First-principles data

Task: estimate the GGA-PBE result for vanadium chromium telluride (VCr3Te6) in R-3.
Answer: formation energy -0.25 eV atom⁻¹

Task: estimate the PBEsol+D3(BJ) result for MgZnO2 in R-3m.
Answer: computed largest energy gap near the Fermi level 2.768 eV and computed energy gap between occupied and unoccupied states 2.768 eV
In the lab, Mg0.5Zn0.5O (alloy) shows a band gap of 4.5 eV (film, metastable solid solution).